First-principles data

1. OH-functionalized amorphous SiO2 (4.1 groups/nm²), reaction O-H* + O-La(OH)2* → (O)2La(OH)* + H2O (condensation; following O-H* + LaCp3 → O-La(C5H5)2* + CpH and then O-La(C5H5)2* + H2O → O-La(C5H5)(OH)* + CpH and then O-La(C5H5)(OH)* + H2O → O-La(OH)2* + CpH; the grafted La is bonded to two O and three OH of the surface), in-plane supercell area of 1.45 nm²: r²SCAN+rVV10 (remark: one patch of a glass that a learned potential made; other bonds change too) H-O distance at the transition state (a bond that the reaction forms) 1.31 Å, O-H distance at the transition state (a bond that the reaction breaks) 1.13 Å, La-O distance at the transition state (a bond that the reaction breaks) 2.33 Å, lower bound on the transition state's imaginary frequency 407 cm-1